Simulation summary

Crystal  Symmetry  Case  Functional  Remark  Result
SiO$_2$ (amorphous, 4.1 surface OH per nm²)  -  O atom (in CH3O3S; bonded to S; one of 2 alike) of the adsorbed product of the step OH* + MeSO3H → O3SMe* + H2O, coverage = 0.69/nm2  r2SCAN on r2SCAN+rVV10 geometries  one small patch, and a learned potential made the glass; the surface is metastable, as it has a lower form; the product may have lower forms  initial-state Bader charge of O (no core hole) -1.32 e; atoms-in-molecules (AIM) charge on O with the core vacancy present and its charge counted -0.73 e; Bader electrons gained by the adsorbate upon core-hole creation (overestimates the charge transfer) 0.09; range of initial-state O 1s core-level shifts among like atoms (max − min) 0.17 eV
clean ruthenium (0001) surface  -  reaction Ru(tmm)(CO)3 → Ru(tmm)(CO)2* + CO* (Ru(tmm)(CO)3 = tricarbonyl(trimethylenemethane)ruthenium) at a full inhibitor layer of thiophene (bound by thiophene → C4H4S*; 2.5 per nm²), A = 1.57 nm² per cell  optB88-vdW//r2SCAN+rVV10  not checked against measurements; an unconfirmed saddle  transition-state energy relative to the separated reactants -0.13 eV; E$_a$ from the adsorbed state 0.78 eV; E$_{TS}$(inhibited) − E$_{TS}$(uninhibited), each at its best site 3.02 eV
amorphous In-Zn oxide (In:Zn = 1:2)  -  O atom (bonded to 1 In and 3 Zn; 2.52 Å from the defect) at an O vacancy holding two H (charge 0; as two H on metals; the missing O was bonded to 2 In and 2 Zn; nearest metals Zn at 1.9 Å, In at 2.1 Å, In at 2.2 Å, Zn at 3.0 Å and Zn at 3.3 Å)  HSE06 on r2SCAN geometries  such values missed their lab check; a learned potential made the glass  ¹⁷O quadrupolar coupling constant C_Q -2.21 MHz
amorphous InGaZnO4  -  In atom (bonded to 6 O; 3.95 Å from the defect) at an O vacancy holding one H (charge +1; as H on metal; the missing O was bonded to 1 In, 1 Ga and 2 Zn; nearest metals Ga at 1.9 Å, In at 2.3 Å, Zn at 2.6 Å, Zn at 3.1 Å and In at 3.6 Å)  HSE06 on r2SCAN geometries  such values missed their lab check, which had only other elements; a learned potential made the glass; includes a lasting rearrangement of the glass  C_Q(¹¹⁵In) 112 MHz
a-HfO$_2$ with an OH site density of 6.7 sites/nm²  -  reaction O-[C3H9Si]* + HfCpCl3 → O-Hf(C5H5)Cl2* + [C3H9Si]Cl (HfCpCl3 = trichloro(cyclopentadienyl)hafnium) at a full inhibitor layer of (dimethylamino)trimethylsilane (bound by SiMe3(NMe2) + H* → SiC3H9* + C2H7N; 2.5 per nm²), A = 1.19 nm² per cell  optB88-vdW//r2SCAN+rVV10  not checked against measurements; one patch of a glass that a learned potential made  E(separated products) − E(separated reactants) 0.31 eV
amorphous indium gallium zinc oxide with an atomic ratio of In:Ga:Zn = 4:2:3  -  In atom (bonded to 5 O at 2.01 to 2.21 Å), defect-free quenched configuration #3  r2SCAN with semicore states  such values missed their lab check, which had only other elements; a learned potential made the glass  C_Q(¹¹⁵In) -151 MHz
reaction Co(iPr-amd)* → Co* + iPr-amd* on Al/Co-terminated CoAl(110)  -  iPr-amd: N,N'-diisopropylacetamidinate  optB88-vdW//rev-vdW-DF2  the same calculation in rev-vdW-DF2 missed its lab check; the program warned about an electronic state  reaction barrier measured from the adsorbed reactant 0.45 eV
amorphous Si$_3$N$_4$ with surface densities of 4.3 NH$_2$ and 4.3 NH per nm²  -  Mo(CO)6 adsorbed on a full inhibitor layer of 2,2,6,6-tetramethyl-3,5-heptanedione (enol) (bound by Hthd + NH2* → C11H19O2* + NH3; 1.7 per nm²), 1.16 nm² supercell, gas pressure 10 Pa  transition-state theory on rev-vdW-DF2//r2SCAN+rVV10  not checked against measurements; one patch of a glass that a learned potential made; the slab has a lower form; with estimated vibrations  log10 of the equilibrium fractional coverage of the molecular (non-dissociated) precursor state at 250 °C, ignoring its reactions -10.0
interstitial O at a Σ17 61.9° (1 -5 5)/(-7 -1 1) asymmetric GB in bcc Mo  -  ML-potential energy ranking 2 of 60 (1 = lowest energy), solute loading 0.71 atoms per nm²  r2SCAN  not checked against measurements  energy of segregation from the most favorable bulk Mo site (negative for exothermic segregation) -2.47 eV
aqueous cleavage of the Si-Cl bond of Si(OSiH3)(OH)2-Cl (a cluster model of SiO2 with leftover Cl) by HF  -  3 additional explicit waters, etchant concentration 1 mol/L, direct mechanism with no adduct formation, alternative to the lowest-energy path located  LC-ωPBE-D3(BJ)/SMD//B3LYP-D4  this method missed its lab check  largest free energy barrier at 25 °C measured from the reactants or any preceding minimum 49.6 kJ/mol
single Ru adatom on Cu(111) with 0.25 ML Sb substituted into the top layer  -  -  transition-state theory on r2SCAN+rVV10  not checked against measurements; the adatom is metastable, as it's lower once it enters or rearranges the surface; the added element's arrangement is assumed  surface-diffusion hop rate per path, lowest-barrier direction, 25 °C 170000 s⁻¹; surface-diffusion hop rate per path, lowest-barrier direction, 100 °C 4.6e+06 s⁻¹; surface-diffusion hop rate per path, lowest-barrier direction, 250 °C 2e+08 s⁻¹; surface-diffusion hop rate per path, lowest-barrier direction, 400 °C 1.6e+09 s⁻¹
the gas-phase dissociative electron attachment e⁻ + SiMe3(nBu) → SiMe2(nBu) + CH3⁻  -  -  PBE0-D3(BJ)//ωB97X-D3(BJ)  not checked against measurements  0 K thermochemical threshold energy 3.87 eV
silicon (Si)  -  Au$_\text{Si}$–F$_\text{i}$ center, total magnetic moment 2 μB for q = 0 and 1 μB for q = -1  r2SCAN  it has rearranged away from the named sites; the spin is unsure; a lower electronic state was found; such energies were too low in their lab check  vertical photoionization energy for electron emission from charge state -1 0.30 eV; vertical emission energy for radiative capture of a hole by the defect in charge state -1 0.47 eV
the reaction Al(CH3CH(CH2)CH3)3F* + IrF5* → Al(CH3CH(CH2)CH3)2F* + Ir(CH3CH(CH2)CH3)F5* on Al/Ir-terminated IrAl(110)  -  -  harmonic transition-state theory on RPBE//rev-vdW-DF2  a bond is so stretched that an adsorbate may be little more than its pieces; the path may rise further; the barrier may be far too high, as the path may not begin at the reactant's lowest pose; the path may not begin at the reactant's pose; only an estimate, as no saddle converged  log10(k$_f$/s⁻¹) at 200 °C, per site at unit coverages -18.9; log10(k$_f$/s⁻¹) at 300 °C, per site at unit coverages -13.3; log10(k$_f$/s⁻¹) at 400 °C, per site at unit coverages -9.3; lg(k$_{rev}$/s⁻¹) at 300 °C, site-normalised, unit coverages -18.9
Al3Sc  Pm-3m  Ru on Al's site, rich limits set by the pure elements or spontaneous vacancies, ignoring other compounds  optB86b-vdW on r2SCAN geometries  not checked against measurements  dissolution energy of Ru from bulk Ru (Al-rich) -0.39 eV; dissolution energy of Ru from bulk Ru (Sc-rich) -1.03 eV